Calculated properties

Task: estimate the r2SCAN+rVV10 result for Cd₂GeSiAs₄ (I-4).
Answer: energy spacing of the two uppermost valence bands 0.15 eV

Task: estimate the r2SCAN+U result for Bi₂NiCrO₆ (P2₁/c).
Answer: magnitude of CQ(Ni) 3.77 MHz, highest-frequency Ni NQR line 1.89 MHz, Vzz at the Cr nucleus -0.65 ×10²¹ V/m², EFG asymmetry parameter η at the Cr site 0.74, magnitude of CQ(Cr) 2.36 MHz and highest-frequency Cr NQR line 1.29 MHz

Task: estimate the r2SCAN+rVV10 result for Li₂AgAsSe₄ (I-4).
Answer: minimum arsenic–selenium bond distance d_min 2.34 Å, minimum lithium–selenium bond distance d_min 2.49 Å and minimum silver–selenium bond distance d_min 2.60 Å

Q: What does r2SCAN+rVV10 give for Cu₂RuO₅ (P4mm)?
A: The hole eff. mass (ab plane) is 0.35 mₑ.

Task: estimate the r²SCAN result for Pd4Pt5Sn4 (I4/m).
Answer: minimum palladium–tin bond distance d_min 2.67 Å and minimum platinum–tin bond distance d_min 2.75 Å

Q: What does r2SCAN+rVV10 shifted to the HSE06 gap give for CsPuBr₆ (R-3m)?
A: The calculated E_onset − Eg is 0.13 eV, the direct absorption edge (α = 10 μm⁻¹) is 1.82 eV, the linear absorption coefficient (direct transitions, 589 nm) is 11 per μm and the maximum theoretical PV efficiency for a 0.5-micrometer-thick absorber (direct absorption only) is 28.1 %.

Q: What does r2SCAN+U shifted to the HSE06 gap give for BaDy₂CoO₅ (Pnma)?
A: The long-wavelength index of refraction is 2.02, the electronic part of the relative permittivity (εel) is 4.09, the refractive index at a wavelength of 589 nm is 2.06, the optical anisotropy Δn in the long-wavelength limit is 0.036, the double refraction for 589 nm light is 0.041 and the Vd is 35.

Task: estimate the r2SCAN+rVV10 result for C₄H₈ClNO₂S (P2₁/c).
Answer: ΔEf -0.4 eV atom⁻¹